compound  space group  functional  remark  result
Sr2Cu3GaAl4  P-4m2  r²SCAN  -  interband part of Im ε(ω) at a photon energy of 0.5 eV 91; interband part of Im ε(ω) at a photon energy of 0.75 eV 45; interband part of Im ε(ω) at a photon energy of 1 eV 24; interband part of Im ε(ω) at a photon energy of 1.25 eV 18; interband part of Im ε(ω) at a photon energy of 1.5 eV 19; interband part of Im ε(ω) at a photon energy of 2 eV 18
Au2 In1 Tb1  Fm-3m  r²SCAN  metallic, and in good metals electrons carry most of the heat  K/G 4.33; compressional wave velocity 3.19 km s⁻¹; transverse sound velocity 1.34 km s⁻¹; vm 1.52 km s⁻¹; Debye temperature (ΘD) 164 K; glass limit of κ_lat 0.43 W/(m·K)
manganese distannide  I4/mcm  r²SCAN  -  main component Vzz of the EFG tensor at Sn -12.5 ×10²¹ V/m²; quadrupole asymmetry parameter for tin 0.29
Au4 Ba3 Ga4  Immm  r²SCAN  -  interband part of Im ε(ω) at a photon energy of 0.5 eV 65; interband part of Im ε(ω) at a photon energy of 0.75 eV 52; interband part of Im ε(ω) at a photon energy of 1 eV 35; interband part of Im ε(ω) at a photon energy of 1.25 eV 30; interband part of Im ε(ω) at a photon energy of 1.5 eV 22; interband part of Im ε(ω) at a photon energy of 2 eV 12
Mo1 N6 Sc5  C2/m  r²SCAN  -  logarithmic volume derivative of the magnetic moment 1.70; B 221 GPa
Ca3Cu2Ga9  Immm  r²SCAN  -  average QTAIM charge of Ca 1.34 e; average QTAIM charge of Cu -0.27 e; average QTAIM charge of Ga -0.39 e
Ga2 Ir1 Ru1 Y1  I-4m2  r²SCAN  -  optical absorption per unit volume of a small spherical particle in water between 400 and 700 nm 18 μm²/μm³; optical absorption per unit volume of a small spherical particle in water between 700 and 1350 nm 6.4 μm²/μm³
Au1 Sn2 Y2  C2/m  r²SCAN  -  Fermi-level density of states 0.63 per eV per atom